DFT results

Calculations on the AgCo3Ir2 (11-20) surface [No. 156] (thickness t = 8.0 Å) with HSE yield a magnetic moment per atom of 1.19 μ_B/atom. Calculations on the BiAgSr (010) surface [No. 62] (thickness t = 9.9 Å) with AM05 (remark: doubtful: it includes the strain energy of another functional's geometry) yield an E_surf of 0.70 J/m². Calculations on a (10-10)-oriented film of RhHfAs (thickness: approx. 11 Å, indexing: ordered cell, substitution: Zr for outermost Hf) with TASK yield a vacuum work function of 2.71 eV. With AM05, we obtain for a neutral F monovacancy (V_F) in GaTl2LiF6 [No. 164] (30-atom supercell) a cell spin magnetic moment of 1 μB and a largest atomic spin magnetic moment of 0.390 μB. With r²SCAN, we obtain for Cu incorporated on the Pd sublattice (Cu_Pd) (next to 4 Ca and 8 Pd) in Pd6TaCa [No. 123] (1 of 24 replaced) (remark: doubtful) a ΔE_sub of 0.81 eV. With GGA-PBEsol, we obtain for GaCdSbTe [No. 160] (remark: without LO-TO splitting) a highest optical phonon frequency at Γ of 207 cm-1. With GGA-PBEsol, we obtain for RhZrAs [No. 216] an elastic stiffness constant C44 of 73.87 GPa, a polycrystalline Poisson's ratio ν (Hill average) of 0.331, a polycrystalline longitudinal sound velocity of 5.509 km/s, a polycrystalline shear wave velocity of 2.772 km/s and a Debye temperature from elastic wave velocities of 350.9 K. With SOGGA11, we obtain for Ti4Ta3NbC8 [P-1] a DOS near EF (about ±0.4 eV) of 0.302 states/eV per atom. With mBEEF, we obtain for InGa2Al3Sb6 [Cm] a calculated widest band gap in the vicinity of the Fermi level of 0.602 eV and a calculated ε(lowest unoccupied) − ε(highest occupied) of 0.602 eV. With optB88-vdW, we obtain for a neutral N interstitial in TiCuAl4 [I4/mmm] (24-atom cell, from the pure elements) (remark: doubtful: it includes the strain energy of another functional's geometry) a defect formation enthalpy ΔHf of -2.63 eV. Calculations on the SnRhY2 (010) surface [No. 11] (thickness t = 5.8 Å) with r2SCAN+SOC yield a DOS near EF (about ±0.2 eV) of 0.597 states/eV per atom. Calculations on a 2D form of ordered GaSe0.5S0.5 [No. 31] (thickness 1 layer) with rVV10 yield a cleavage energy Ecl of 0.31 J/m².